1. zinc-blende BN, Zn on B's site, charge 0, spin 1/2, about C3v symmetry, nucleus: B with 4 N at 1.53 to 1.57 Å, 1.53 Å from the atom with the most spin, mean of 3 alike: DD-PBE0 on HSE06 geometries isotropic hyperfine parameter a for ¹¹B -15.3 MHz, ¹¹B anisotropic hyperfine constant b (A∥ = a + 2b) 1.52 MHz, ¹¹B quadrupolar coupling constant CQ 0.33 MHz, integrated spin magnetization in the atom's Voronoi volume -0.005 electrons